HSE06 on r²SCAN geometries gives an In atom (bonded to 5 O; 2.73 Å from the defect) at interstitial H (charge +1; as a hydroxyl; nearest metals Zn at 2.6 Å, In at 2.7 Å, In at 2.7 Å, In at 2.9 Å and Zn at 2.9 Å) in amorphous oxide with a metal composition of In:Ga:Zn = 5:1:6 (remark: such values missed their lab check, which had only other elements; a learned potential made the glass) a nuclear quadrupole interaction constant C_Q(¹¹⁵In) of -199 MHz.
r²SCAN+rVV10 predicts that the reaction SnCl4(g) → SnCl3* + Cl* (dissociative adsorption) at two neighbouring top atoms (bare Si and bare Si) on Si(111) surface with all other surface sites capped by H (1.15 nm² cell) has a product-state bond length of the newly formed Sn–Si bond of 2.61 Å and a product-state bond length of the newly formed Cl–Si bond of 2.08 Å.
r²SCAN+rVV10 gives fluorinated α-Al2O3(0001), with 15.3 bridging F per nm², after replacing 2.9 O per nm² by 2 F each (1.37 nm² cell) (remark: a rebuilt layer, which a real surface needn't reach) an energy of the slab's highest occupied electronic state, with the vacuum level at zero of -9.72 eV and a lowest unoccupied state of the slab, referenced to the vacuum level of -2.73 eV.
transition-state theory on rev-vdW-DF2//r²SCAN+rVV10 predicts that the reaction HfCl4 → HfCl3* + Cl* at a full inhibitor layer of acetylacetone (enol) (bound by Hacac → C5H7O2* + ½ H2; 2.7 per nm²) on Cu(111) (clean surface) (1.48 nm² cell, gas at 10 Pa) (remark: not checked against measurements; the inhibitors move aside, over an unknown barrier; with estimated vibrations) has a log10 of net reaction events per site per second at 150 °C, disregarding competing reactions of 4.2, a log10 of net reaction events per site per second at 250 °C, disregarding competing reactions of 4.1 and a log10 of net reaction events per site per second at 350 °C, disregarding competing reactions of 4.0.
PBE0-D3(BJ) gives the gas-phase reaction SnCl3(NC4H8) → SnCl3 + NC4H8 (NC4H8: pyrrolidino) (remark: not checked against measurements) a ΔH_diss(298 K) of the bond of 223.2 kJ mol⁻¹ and a reaction entropy change at 298 K, 1 bar of 183 J/(mol K).
DFT (LDA) predicts that wurtzite AlN co-doped with Ca (12.5% of cation sites) and Zr (12.5% of cation sites) (stress-free, one quasi-random Al36Ca6Zr6N48 cell, single domain) (remark: not checked against measurements) has an elastic stiffness constant C11 of 293 GPa, an elastic stiffness constant C12 of 144 GPa, an elastic stiffness constant C13 of 123 GPa, an elastic stiffness constant C33 of 224 GPa and an elastic stiffness constant C44 of 89 GPa.
r²SCAN+rVV10//rev-vdW-DF2 predicts that SiHCl3* on Si-terminated NbSi2(10-12) (remark: the same calculation in rev-vdW-DF2 missed its lab check on binding energies; some starts fell apart, so it may be short-lived) has a ΔG_ads (harmonic approximation, 200 °C, 10 Pa) of 0.79 eV, a ΔG_ads (harmonic approximation, 300 °C, 10 Pa) of 1.02 eV and a ΔG_ads (harmonic approximation, 400 °C, 10 Pa) of 1.25 eV.
harmonic transition-state theory on rev-vdW-DF2 predicts that the elementary step CHC* + O* → C2* + OH* on Ru(10-15) (remark: this method missed its lab check on barriers; a lower path, on which other bonds change too, may exist) has a log₁₀(k1/s⁻¹), forward step, per site with θ = 1 for each adsorbed reactant, T = 200 °C of -8.5, a log₁₀(k1/s⁻¹), forward step, per site with θ = 1 for each adsorbed reactant, T = 300 °C of -4.8, a log₁₀(k1/s⁻¹), forward step, per site with θ = 1 for each adsorbed reactant, T = 400 °C of -2.1 and a log10(k_rev/s⁻¹) at 300 °C, per site at unit coverages of -1.9.
r²SCAN+rVV10 gives H2O2 on dehydrated amorphous SiO2 with strained, exposed Si and 1.4 free OH/nm² (coverage 0.69 per nm², intact) (remark: this method missed its lab check; one small patch, and a learned potential made the glass; the surface is metastable, as it has a lower form) an energy of adsorption, negative when adsorption is favorable of -1.14 eV.
DFT-HSE06 predicts that In on Si's site in beta-Si3N4 (P63/m) (remark: a charge may not be stable; a lower state may be missing; the carriers may be the host's own; a further charge may be stable; not checked against measurements) has a lowest stable charge state q of -3 e.
r²SCAN+rVV10 predicts that GaEt3 adsorbed on chlorinated monoclinic HfO2(-111), with 2.3 terminal Cl and 6.9 bridging Cl per nm² (coverage 0.76 per nm², intact) has a closest bonding distance of adsorbate Ga to surface Cl of 2.84 Å and a maximum adsorption-induced Ga–C bond length change of 0.013 Å.
DFT-PBEsol predicts that substitutional phosphorus on the oxygen site in α-gallium oxide (R-3c, #167) (charge -1) has an on-site spring constant k_min of phosphorus in the most compliant direction of 12.6 eV/Å², an on-site force constant of P along the intermediate principal axis of 24.6 eV/Å² and a maximum principal value of the onsite force-constant tensor Φii of the phosphorus atom of 31.5 eV/Å².
HSE06 on r²SCAN geometries gives an In atom (bonded to 5 O; 3.66 Å from the defect) at an O vacancy holding one H (charge -1; as H on metal; the missing O was bonded to 2 In and 1 Zn; nearest metals Zn at 1.8 Å, In at 2.3 Å, In at 2.3 Å, Ga at 3.2 Å and Ga at 3.7 Å) in amorphous InGaZnO4 of low density (4.75 g/cm³) (remark: such values missed their lab check, which had only other elements; a learned potential made the glass; metals trap two of the electrons, and in HSE06 such forms are almost never as stable as charge +1) a nuclear quadrupole interaction constant C_Q(¹¹⁵In) of -170 MHz.
ωB97M-V//ωB97X-D3(BJ) predicts that the process RuF2(CO)(g) + e⁻ → RuF(CO)(g) + F⁺(g) + 2e⁻ (remark: not checked against measurements) has a thermochemical threshold at 0 K of 21.72 eV.
DD-r²SCAN gives substitutional platinum on the silicon site in zinc-blende SiGe (an ordered alloy, net spin 1 μB at charge -1 and 0 μB at charge -2) (remark: the same atoms are lower as another defect; the spin is unsure; such values missed their lab check) a Franck–Condon shift dFC in charge state -1, from the geometry of charge state -2 of 0.15 eV, a HR factor, q = -1, starting at the q = -2 geometry of 13, an effective mode energy in charge state -1, one-dimensional -1/-2 configuration coordinate of 12 meV, a Franck–Condon shift dFC in charge state -2, from the geometry of charge state -1 of 0.11 eV, a HR factor, q = -2, starting at the q = -1 geometry of 11 and an effective mode energy in charge state -2, one-dimensional -1/-2 configuration coordinate of 10 meV.
rev-vdW-DF2 gives a 4-atom Pt cluster on a free monolayer of MoS2, with one top S in 16 missing (lowest form found, unreacted with the surface) (remark: the same calculation in r2SCAN+rVV10 missed its lab check; each separated part has a vacancy of its own) an Eb/n relative to isolated adatoms (positive = attractive) of -1.13 eV, an energy to remove one atom from the cluster as an isolated adatom of -0.99 eV and a reaction energy for dissociation into adsorbed fragments of 2 and 2 atoms of 0.05 eV.
ωB97M-V//ωB97X-D3(BJ) gives the gas-phase dissociative electron attachment e⁻ + MoBr2(CO)3 → MoBr2(CO)2⁻ + CO (remark: not checked against measurements; a ground state's spin is unsure) a thermochemical threshold at 0 K of -2.03 eV.
r²SCAN+rVV10 predicts that the reaction Hf(NMe2)4 → Hf(NMe2)3* + NMe2* (Hf(NMe2)4 = tetrakis(dimethylamido)hafnium) at a full inhibitor layer of butylphosphonic acid (bound by BuPO3H2 → PC4H10O3* + ½ H2; 5.9 per nm²), less one molecule per cell, on Mo(110) (clean surface) (1.54 nm² cell) (remark: not checked against measurements; a structure isn't fully relaxed; a surface atom is drawn up, over an unknown barrier; from a constrained structure, not a true saddle; the inhibitors move aside, over an unknown barrier; the reference layer relaxed to a lower form) has an ETS relative to the separated reactants of 8.63 eV, an activation energy from the adsorbed state of 9.26 eV and a change in transition-state energy due to the inhibitor (inhibited − uninhibited, most favorable site on each) of 11.83 eV.
ωB97M-V/SMD//B3LYP-D4 predicts that water-induced Si–O bond scission in aqueous Si(OH)3-OSiH3 (a molecular model of SiO2) (4 further explicit waters, in pure water, associative path) (remark: this method missed its lab check; in ωB97M-V/SMD it lies below a neighboring minimum, so is no barrier from that side) has a ΔG‡(TS2, H transfer) measured from the separated reactants at 25 °C of 79.6 kJ mol⁻¹ and a free energy of the third transition state (Si-O bond breaking) with respect to the isolated reactants at 25 °C of 71.0 kJ mol⁻¹.
HSE06 on r²SCAN geometries gives a Zn atom (bonded to 4 O at 1.89 to 2.12 Å) in amorphous oxide with a metal composition of In:Ga:Zn = 4:2:3 (defect-free, quenched sample 3) (remark: such values missed their lab check; a learned potential made the glass) a C_Q(⁶⁷Zn) of -28.0 MHz.
DFT-PBEsol gives polar orthorhombic (Pca21) ZrO2 with Ca on 3.12% of the cation sites and compensating vacancies on 1.56% of the O sites ((111) film at +2% biaxial strain, one quasi-random Zr31CaO63 cell, single domain, axis 1 the long one and 3 along the polarization as counted from fluorite) (remark: not checked against measurements) a piezoelectric charge constant d33,f of a clamped film, perpendicular to the film plane of 1.06 pm/V.
PBE0-D3(BJ)//ωB97X-D3(BJ) predicts that the dissociation of gaseous Sb(CF3)Cl2 into SbCl2 and CF3 (remark: not checked against measurements) has a bond cleavage energy at 0 K of 2.14 eV.
DFT-PBEsol predicts that antipolar Pbca Hf0.5Zr0.5O2 co-doped with 3.12% Y and 3.12% Ga on the cation sublattice and charge-compensated by 1.56% vacancies on the O sublattice (stress-free, one quasi-random Hf15Zr15YGaO63 cell) (remark: not checked against measurements) has a pseudocubic lattice parameter, shortest axis of 5.013 Å, an intermediate axis length of the pseudocubic unit cell of 5.071 Å and a maximum pseudocubic lattice parameter of 5.228 Å.
ωB97M-V//PBE0-D3(BJ) predicts that the gas-phase reaction Ti(C5Me5)(OiPr)3 → Ti(C5Me5)H(OiPr)2 + Me2CO (remark: not checked against measurements) has an enthalpy of activation, ΔH‡, at T = 298 K for one step of 208.1 kJ mol⁻¹, a Gibbs activation energy of the one-step reaction at 298 K and 1 bar of 213 kJ mol⁻¹, a Gibbs activation energy of the one-step reaction at 500 K and 1 bar of 213 kJ mol⁻¹ and a Gibbs activation energy of the one-step reaction at 700 K and 1 bar of 213 kJ mol⁻¹.